Relaxed structures from a DFT study of Rh on Ge's site in GeO2 (P42/mnm)

They can include metastable forms, forms that only their symmetry keeps from distorting, and reference structures, such as a clean host or a free molecule. Many lattices were held, and may come from another functional. Learned potentials proposed many of the starting structures, and made any amorphous part.

A supercell with the defect (47 Ge, 96 O and 1 Rh atoms, charge +1, net moment 2 μB), relaxed in HSE06:
144
Lattice="0 8.8233 8.6103 8.8233 0 -8.6103 0 8.8233 -8.6103" pbc="T T T"
O 7.472 7.472 -14.346
O 7.97 5.267 -12.914
Ge 6.618 6.618 -12.904
O 5.267 7.97 -12.914
O 7.967 9.68 -12.891
O 7.47 7.471 -11.472
Ge 4.412 8.824 -11.481
O 5.759 10.179 -11.477
O 7.468 11.887 -11.477
Ge 8.822 13.235 -11.481
O 7.969 5.257 -10.044
Ge 6.616 6.616 -10.042
O 5.257 7.969 -10.044
O 3.546 9.678 -10.045
O 7.968 9.679 -10.037
Ge 6.616 11.031 -10.044
O 5.263 12.384 -10.043
O 7.969 14.101 -10.044
O 7.479 3.043 -8.61
Ge 4.412 4.411 -8.61
O 5.76 5.76 -8.61
O 3.043 7.479 -8.611
O 7.468 7.468 -8.611
Rh 0.001 8.822 -8.61
Ge 4.413 8.827 -8.61
O 5.758 10.179 -8.611
O 7.467 11.888 -8.61
Ge 8.819 13.233 -8.611
Ge 6.591 2.232 -7.172
O 5.262 3.561 -7.175
O 3.562 5.261 -7.176
O 7.969 5.257 -7.177
Ge 2.234 6.589 -7.172
Ge 6.616 6.616 -7.179
O 5.257 7.969 -7.177
O 3.546 9.678 -7.176
O 7.968 9.679 -7.183
Ge 2.224 11.048 -7.153
Ge 6.616 11.031 -7.177
O 5.263 12.384 -7.177
O 7.969 14.101 -7.176
Ge 6.599 15.423 -7.153
O 7.967 0.856 -7.128
O 0.856 7.967 -7.129
O 5.768 1.351 -5.739
O 3.062 3.061 -5.745
O 7.472 3.056 -5.739
Ge 4.412 4.411 -5.732
O 1.351 5.768 -5.74
O 5.762 5.761 -5.745
O 3.055 7.472 -5.74
O 7.47 7.47 -5.749
Ge -0.001 8.824 -5.68
Ge 4.411 8.824 -5.74
O 1.351 10.174 -5.736
O 5.759 10.179 -5.744
O 3.062 11.886 -5.729
O 7.468 11.887 -5.744
Ge 4.412 13.235 -5.74
Ge 8.822 13.235 -5.74
O 5.761 14.584 -5.729
Ge 6.613 2.21 -4.3
O 5.265 3.557 -4.305
O 3.557 5.265 -4.305
O 7.97 5.267 -4.307
Ge 2.21 6.614 -4.3
Ge 6.618 6.619 -4.317
O 0.856 7.968 -4.281
O 5.266 7.97 -4.307
O 3.556 9.677 -4.304
O 7.967 9.679 -4.33
Ge 2.205 11.028 -4.293
Ge 6.614 11.033 -4.311
O 0.854 12.379 -4.304
O 5.266 12.381 -4.306
O 3.558 14.089 -4.305
Ge 2.209 15.437 -4.311
O 3.063 3.063 -2.881
Ge 0.001 4.412 -2.871
Ge 4.412 4.412 -2.87
O 1.355 5.76 -2.867
O 5.76 5.76 -2.881
O 3.064 7.468 -2.867
O 7.472 7.472 -2.874
Ge 4.412 8.822 -2.871
O 1.353 10.176 -2.861
O 5.767 10.175 -2.871
O 3.062 11.885 -2.866
O 7.472 11.879 -2.871
Ge 4.412 13.235 -2.878
O 1.352 14.591 -2.87
O 5.762 14.585 -2.866
O 3.056 16.295 -2.871
Ge 0 8.823 -2.847
Ge 2.224 2.224 -1.457
Ge 6.599 6.6 -1.457
O 7.968 9.679 -1.481
O 0.856 16.79 -1.481
O 0.854 3.546 -1.435
O 3.56 5.263 -1.433
Ge 2.208 6.616 -1.433
O 0.856 7.968 -1.428
O 5.277 7.969 -1.434
O 3.566 9.678 -1.433
Ge 2.207 11.03 -1.431
Ge 6.591 11.056 -1.439
O 0.854 12.389 -1.433
O 5.262 12.385 -1.435
O 3.562 14.084 -1.435
Ge 2.234 15.412 -1.438
O 1.356 1.356 0
O 3.053 3.053 0
Ge 0.004 4.413 0
Ge 4.412 4.412 0
O 1.356 5.759 0
O 5.771 5.771 0
O 3.065 7.468 0
O 7.468 7.467 0
Ge 0 8.823 0
Ge 4.41 8.819 0
O 1.355 10.178 0
O 5.78 10.167 0
O 3.063 11.886 0
O 1.344 14.603 0
O 0.854 3.546 1.435
O 3.56 5.263 1.433
Ge 2.208 6.616 1.433
O 0.856 7.968 1.427
O 5.277 7.969 1.434
O 3.566 9.678 1.434
Ge 2.207 11.03 1.432
O 0.854 12.389 1.433
Ge 0 8.823 2.847
Ge 0.001 4.411 2.871
O 1.355 5.759 2.866
O 3.064 7.468 2.867
Ge 4.412 8.822 2.871
O 1.353 10.176 2.861
O 0.856 7.967 4.281
O 3.556 9.677 4.304
Ge 2.205 11.028 4.294
O 0.853 12.38 4.303
Ge 0 8.824 5.681
O 1.351 10.175 5.736
